Computed values

Formula  Case  Method  Remark  Shortest bond from adsorbate O to surface Au [Å]  Largest change in O-H bond length on adsorption [Å]
OH/Au(111), clean surface  coverage 0.86 per nm², intact  r²SCAN+rVV10  the real surface's reconstruction is left out  2.28  -0.008